DFT results

According to PBE, TiTa2IrCo8 in Cm (+1% biaxial strain in the (001) plane) has a d_max from Ta to its first coordination shell of 2.655 angstrom and a strain along the (001) plane normal of -0.543 %. According to LDA, orthorhombic tantalum oxide Ta2O5 in Pmm2 (+1.6% (001) biaxial strain) has a d_max from Ta to its first coordination shell of 2.368 angstrom and a strain along the (001) plane normal of -0.964 %. According to r2SCAN, TaNb2AsO10 in Pm (at 12 GPa) has a d_max from Ta to its first coordination shell of 2.170 angstrom and a relative change in volume ΔV/V0 of -5.847 %. According to PBEsol, orthorhombic Ta-W compound TaW2 in Fmmm has a d_max from Ta to its first coordination shell of 2.782 angstrom. According to r2SCAN, LaPb2TaO6 in C2/m (-1.2% biaxial strain in the (001) plane) has a d_max from Ta to its first coordination shell of 2.017 angstrom and a strain along the (001) plane normal of 1.633 %. According to r²SCAN+D3(BJ), orthorhombic tantalum molybdenum sulfide TaMo3S8 in Imm2 (-1.5% (010) biaxial strain) has a d_max from Ta to its first coordination shell of 2.432 angstrom and a strain along the (010) plane normal of 0.497 %. According to PBE, orthorhombic Ti-Ta-Al compound TiTaAl4 in Amm2 (-1% (010) biaxial strain) has a d_max from Ta to its first coordination shell of 3.034 angstrom and a strain along the (010) plane normal of 0.722 %. At the PBE+D3(BJ) level, orthorhombic tantalum tungsten molybdenum selenide TaWMo2Se8 in Pmm2 (+2% (010) biaxial strain) shows a d_max from Ta to its first coordination shell of 2.583 angstrom and a strain along the (010) plane normal of -0.696 %.